DFT results

Calculations on AlBMgO4 (Pmc21, No. 26) with HSE06 yield a theoretical band-gap energy of 5.74 eV.
With HSE06, we obtain for Al2S5Sr2 (C2/c, No. 15) an average volume per atom of 24.2 Å3/atom.
With the study of a defect (r2SCAN, against HSE06's band edges), we obtain for Si_{Al} in T2-Al2C2Mg (P-3m1, No. 164) an energy of formation of the defect with the Fermi energy at the gap centre, in the growth limit that favours it of 0.59 eV.
Calculations on Be2SbI (Pna21) with r2SCAN yield a bulk modulus K of 39 GPa.
With r2SCAN, we obtain for Ag2Ba2Te3 (C2/m, No. 12) an average volume per atom of 34.9 Å3/atom.
Calculations on stannite Ag2CdGeSe4 (I-42m) with PBEsol yield an average volume per atom of 25.7 Å3/atom.
With r2SCANh, we obtain for Mg5NaNb5O21S (P1, No. 1) a formation energy from the elements of -2.74 eV atom⁻¹.
With HSE06, we obtain for AgO3Ta (R-3c, No. 167) a formation energy from the elements of -2.09 eV atom⁻¹.
With r2SCAN, we obtain for neutral V_{O} in AlO12Sr4Ti3 (Im-3m, No. 229) a change in total supercell magnetisation on introducing a vacancy of 1.05 μB.
Calculations on La2O3 (C2/m) with r2SCAN yield a weighted surface energy of the Wulff shape of 0.37 J/m², a largest {hkl} Wulff area fraction of 63 %, a flatness of the Wulff construction of 4.33, an elongation of the equilibrium crystal habit of 1.04, an equilibrium morphology sphericity of 0.64 and a formation energy E_f of 5 nm NPs of -3.492 eV atom⁻¹.
Calculations on MoNiO9V2 (C2/m, No. 12) with r2SCAN+U+rVV10, for its lowest face yield an E_surf of 0.17 J/m² and a surface IP of 8.92 eV.
Calculations on Ba2O5RbV (I4/mcm, No. 140) with r2SCAN yield a formation energy from the elements of -2.79 eV atom⁻¹.
With r2SCAN+rVV10, we obtain for Ca2N (R-3m, No. 166) a shear modulus μ of 16 GPa and a Young modulus of 43 GPa.
Calculations on C7Ca2Ta6 (P-3m1, No. 164) with r2SCAN yield a formation energy from the elements of -0.52 eV atom⁻¹.
With r2SCAN, we obtain for CoTc3 (Pmm2, No. 25) a D_calc of 11.02 g/cm3, a decomposition energy ΔE_d (compound minus competing phases) of 34 meV atom⁻¹, a crystal binding energy relative to isolated atoms of 5.84 eV atom⁻¹ and an electronic DOS g(E_F) of 0.81 per eV per atom.
Calculations on LiSn2O3(OH)3 (Pnma) with r2SCAN+rVV10 yield a total magnetic moment per atom of 0.00 Bohr magnetons per atom.
Calculations on BiCsLi2 (P-3m1, No. 164) with r2SCAN+rVV10 yield an average volume per atom of 31.9 Å3/atom.
With r2SCAN+U, we obtain for Bi2CoO4 (P-421c, No. 114) a D_calc of 8.20 g/cm3 and a decomposition energy ΔE_d (compound minus competing phases) of 29 meV atom⁻¹.
With r2SCAN, we obtain for the (011) surface of Sr2La2Mg2TaSbO12 (P1) a specific surface energy of 1.44 J/m².
Calculations on Co3FeNbTe4 (Cm, No. 8) with r2SCAN yield a total magnetic moment per atom of 0.00 Bohr magnetons per atom.
Calculations on BBi12Ga11O48 (Cmmm, No. 65) with HSE06 yield an average volume per atom of 11.5 Å3/atom.
With derived from HSE06, and from the study of doping limits (r2SCAN, against HSE06's band edges), we obtain for AsCs2Ge3Li (P213, No. 198) an energy difference between the n-type and p-type doping limits of 0.97 eV.
Calculations on MgN3Ti2 (P-3m1, No. 164) with PBEsol yield a bulk modulus K of 238 GPa.
Calculations on the (101) surface plane of Hf2Nb3Si4 (Pnma, No. 62) with r2SCAN (remark: on (101), next to Hf and Nb) yield a dissociative adsorption barrier of gas-phase CH4 (r2SCAN) of 0.26 eV, a dissociation barrier of adsorbed CH4 (r2SCAN) of 0.55 eV, a CH4 dissociation TS energy (r2SCAN) of 0.26 eV and a r2SCAN energy of CH4 fragments coadsorbed on neighboring sites of -0.50 eV.
Calculations on HfVAlC (P63mc) with PBEsol yield a total magnetic moment per atom of 0.00 Bohr magnetons per atom.
Calculations on ScVN (P4/nmm) with r2SCAN yield a D_calc of 4.87 g/cm3, a decomposition energy ΔE_d (compound minus competing phases) of 88 meV atom⁻¹, a crystal binding energy relative to isolated atoms of 5.86 eV atom⁻¹ and an electronic DOS g(E_F) of 0.40 per eV per atom.
With r2SCAN+rVV10, we obtain for B9LiNa3Si3 (R-3m, No. 166) a total magnetic moment per atom of 0.00 Bohr magnetons per atom.
Calculations on K2LiMgMnO4 (Fddd, No. 70) with r2SCAN+U yield a formation energy from the elements of -1.97 eV atom⁻¹.
Calculations on CaO2 (C2/c, No. 15) with r2SCAN+rVV10 yield a bulk modulus K of 102 GPa.
With r2SCAN, we obtain for Ga5Os2Si (Fmmm, No. 69) a bulk modulus K of 108 GPa.
With HSE06, we obtain for Ba4Ca8F3H21 (P321, No. 150) a theoretical band-gap energy of 4.16 eV.
With r2SCAN, we obtain for As2Hf3Si3Te (P4/nmm, No. 129) a formation energy from the elements of -0.76 eV atom⁻¹.